First-principles data

Calculations on BiO2 (C2/c) with r²SCAN+SOC yield a undoped Seebeck coefficient with scattering by density of states (900 K) of -910 μV/K.
With HSE06 hybrid DFT, we obtain for TmCuPb (P63mc) a undoped Seebeck coefficient with scattering by density of states (300 K) of 4 μV/K, a undoped Seebeck coefficient with scattering by density of states (600 K) of 9 μV/K and a undoped Seebeck coefficient with scattering by density of states (900 K) of 13 μV/K.